Computed values

r²SCAN+rVV10 gives SrNbO₃ (Pnma, #62) a density of states within about 0.4 eV of the Fermi level of 0.273 states/eV per atom.

r2SCAN predicts that neutral V_Mg in MgZr₂Pt₂ (P4/mbm, #127) (30-atom simulation cell) has a density of states within about 0.4 eV of the Fermi level of 0.618 states/eV per atom.

r²SCAN+D3(BJ) predicts that Nb_Ta in TaSn₃SSe₇ (P3m1, #156) (on 1 of 4 sublattice sites) has a density of states within about 0.4 eV of the Fermi level of 0.198 states/eV per atom.

LDA gives Nb_Ti (site 1 of 2) in Ti₃Rh₂NiGaAl₂ (Amm2, #38) (Nb doping level: 16.7%) a density of states within about 0.4 eV of the Fermi level of 0.593 states/eV per atom.

MS-B86bl gives Ti₄In₂C (I4₁/amd, #141) a density of states within about 0.4 eV of the Fermi level of 0.745 states/eV per atom.

PBEsol predicts that neutral Teᵢ in NaZr₂AsTe₂ (R3̄m, #166) (24-atom simulation cell) has a density of states within about 0.4 eV of the Fermi level of 0.298 states/eV per atom.

PBEsol predicts that Sr₃La₃Si₄ (C2, #5) has a density of states within about 0.4 eV of the Fermi level of 0.698 states/eV per atom.

HISS gives Au_Cu in Ag₃Cu₂ (I4/mmm, #139) (on 1 of 10 sublattice sites) (remark: doubtful) a density of states within about 0.4 eV of the Fermi level of 0.188 states/eV per atom.